DFT results

crystal & space group & system & method & remark & effective mass of electrons [m_0] \\
\hline
YCrF6 & Fm-3m & - & LDA & doubtful & 1.36 \\
trigonal Ga$_{5}$AlN$_{2}$P$_{4}$ & P3m1 & - & HISS & - & 0.16 \\
tetragonal Hg$_{2}$SnSiP$_{4}$ & I$\bar{4}$ & - & HSE06 & - & 0.08 \\
trigonal Sr$_{3}$Mg$_{2}$Cu$_{2}$As$_{4}$ & P$\bar{3}$m1 & - & r2SCAN & - & 0.63 \\
triclinic KGaSiSeS$_{3}$ & P1 & - & AM05 & - & 0.59 \\
monoclinic Ag$_{2}$AlBTe$_{2}$Se$_{2}$ & C2 & - & LDA & - & 0.13 \\
tetragonal GeSi$_{4}$C$_{5}$ & I$\bar{4}$m2 & - & GFN1-xTB (tight binding) & - & 0.40 \\
AgAlSiSe4 & I-4 & - & r2SCAN & - & 0.23 \\
tetragonal InAlB$_{2}$N$_{4}$ & I$\bar{4}$2m & - & r2SCAN & - & 0.34 \\
SbAsO4 & I41/a & - & LDA & - & 0.62 \\
monoclinic CdSbO$_{2}$I & P2$_{1}$/m & - & LDA & - & 0.47 \\
cubic Rb2NaRhF6 (rubidium sodium rhodium fluoride) & Fm-3m & fixed K2NaRhF6 cell & PBEsol & - & 1.85 \\
CsZnP & P63/mmc & - & SCAN & - & 0.36 \\
cubic Cs$_{3}$SO$_{4}$F & P$\bar{4}$3m & - & mBJ & - & 0.99 \\
tetragonal K$_{3}$NaTe$_{2}$ & P$\bar{4}$m2 & - & PBEsol & - & 0.27 \\
rhombohedral Hg$_{3}$ZnSTe$_{3}$ & R3m & - & HSE06 & - & 0.05 \\
CuCd2AlS4 & I-4 & - & TASK & - & 0.25 \\
monoclinic ZrPt$_{2}$Se$_{5}$Te & Cm & - & r2SCAN+SOC & doubtful & 1.34 \\
triclinic Sr$_{3}$CaPb$_{2}$Sn$_{2}$O$_{12}$ & P1 & - & r2SCAN & - & 0.49 \\
tetragonal Sr$_{2}$ScTaO$_{6}$ & P4/mmm & - & r2SCAN & - & 0.62 \\
rhombohedral Ca$_{3}$Zn$_{3}$Bi$_{2}$SbH$_{3}$ & R3 & - & PBEsol & - & 0.22 \\
cubic BiYF$_{6}$ & Fm$\bar{3}$m & - & r2SCAN & - & 0.98 \\
monoclinic NaSr$_{2}$LaSe$_{4}$ & P2/m & - & mBJ & - & 0.93 \\
monoclinic Sb$_{2}$Te$_{2}$Se & P2$_{1}$/m & - & r2SCAN+D3(BJ) & - & 0.19 \\